Calculated properties

formula  symmetry  functional  remark  density of electronic states g(E) within roughly 0.2 eV on either side of the Fermi level [states/eV per atom]
ordered Ta0.5Nb0.5P  P3m1  WC  doubtful  0.403
Sb2GaP2As  P3m1  DFT-r2SCAN  -  0.185